Simulation summary

Formula	Symmetry	System	Method	Remark	Result
Cu2SnS2Se	Cmc21	(110) surface, film 17.3 angstroms in thickness	DFT-HSE06	doubtful: it includes the strain energy of another functional's geometry	specific surface energy 0.49 J/m^2
FeCo3Ni8	P-31m	(10-10) surface, 7.4 Å film	DFT-HSE06	doubtful: the cells may be in different spin or electronic states, so their differences needn't come from the stated change	workfunction 4.31 eV